[PBEsol] ordered Hg₀.₂₅Mg₀.₇₅S₀.₂₅Te₀.₇₅ in Amm2, no. 38: ω_max(Γ) of the simulation cell = 318.3 cm-1
[SevenNet-l3i5 (machine-learned potential)] GdGeO in C2/m, no. 12, using the GdSiO cell parameters: ω_max(Γ) of the simulation cell = 462.3 cm-1
[HSE06] InFeF₆ in P1̄, no. 2, -1.5% strain along [112̄0], no Poisson relaxation: ω_max(Γ) of the simulation cell = 636.3 cm-1, maximum spin magnetic moment on a single atom = 4.288 μ_B
[r²SCAN] ordered ReSTe₀.₇₅Se₀.₂₅ in R3m, no. 160: ω_max(Γ) of the simulation cell = 458.1 cm-1, excess enthalpy over a mechanical mixture of F4̄3m ReSTe and F4̄3m ReSSe = 10.42 meV atom⁻¹
[BEEF-vdW] ordered ZnS₀.₇₅Te₀.₂₅ in Pmm2, no. 25 (remark: doubtful: it relaxed to a cell whose proportions differ from the given one's by over 8%): ω_max(Γ) of the simulation cell = 297.3 cm-1
[PBEsol] KIO3 in Pmn21: ω_max(Γ) of the simulation cell = 762.7 cm-1
[MACE-MPA-0 (machine-learned potential)] PbLu₂O₄ in Cmcm, no. 63: ω_max(Γ) of the simulation cell = 520.1 cm-1
[PBEsol] ordered Mg₀.₂Zn₀.₈Se₀.₄S₀.₂Te₀.₄ in Cm, no. 8: ω_max(Γ) of the simulation cell = 334.0 cm-1, excess enthalpy over a mechanical mixture of Cm MgZn₄Se₃Te₂ and Cm MgZn₄S₃Te₂ = 2.139 meV atom⁻¹
[HSE06] ordered CsK₀.₅Rb₀.₅O₂Cl in Cm, no. 8: ω_max(Γ) of the simulation cell = 1262 cm-1, excess enthalpy over a mechanical mixture of Cm CsRbO₂Cl and Cm CsKO₂Cl = -2.376 meV atom⁻¹
[r²SCAN] Ga3AlInBi3Sb2 in P1: ω_max(Γ) of the simulation cell = 290.2 cm-1, excess enthalpy over a mechanical mixture of C2 Ga₃Al₂Bi₃Sb₂ and C2 Ga₃In₂Bi₃Sb₂ = 0.969 meV atom⁻¹
[PET-OMat-S (machine-learned potential)] L12 PtFe₃ in Pm3̄m, no. 221: ω_max(Γ) of the simulation cell = 274.4 cm-1
[HSE06] ordered MgInI₀.₅Br₁.₅Cl in Fmmm, no. 69: ω_max(Γ) of the simulation cell = 310.2 cm-1